Computed values

When YBi₂Cu₃O₆ in C2/m, monoclinic is calculated with HSE06, the atomic volume is 16 Å³/atom.
When Ge_Si (4-fold site) in Ca₂Ni₄AlSi₃ in C222, orthorhombic (1 in 9) is calculated with PBEsol, the substitution energy E_sub is 0.2 eV.
When neutral Reᵢ in ordered ReSe₀.₅Te₁.₅ in P-1, triclinic (36-atom cell) is calculated with LDA (remark: doubtful), the total magnetic moment per cell is 0.025 μ_B and the largest atomic spin magnetic moment is 0.005 μ_B.
When CuGa₂Te₄(1 0 1) surface in I-42m, tetragonal (15.5 Å film) is calculated with HSE06, the work function Φ is 5.5 eV.
We ran r2SCAN on ScRh₂Sn in P4/mmm, tetragonal and found that its bulk elastic modulus is 167 GPa.
When In_Ga in Sr₆RhGa₂ in P31m, trigonal (1 in 6) is calculated with HSE06, the density of states within about 0.4 eV of the Fermi energy is 0.543 states/eV per atom.
We ran vdW-DF3-opt2 on Ti4Co7Ge6 in Im-3m and found that its density of states within about 0.4 eV of the Fermi energy is 0.777 states/eV per atom.
We ran vdW-DF-C09 on CoPt₂Cu in I4/mmm, tetragonal and found that its net magnetization is 0.6 μB per atom.